First-principles data

## F replacing O in the TiN(001) / a-HfO₂ / TiN(001) stack, site coordinated to 2 Hf and 1 Ti, 2.0 Å from the electrode's surface plane at interface 1, 8.6×10¹³ cm⁻²
DFT (r2SCAN) results
remark: one site in one model; only its sign was checked against measurements
electron barrier shift (positive for an increase in effective work function): -0.14 eV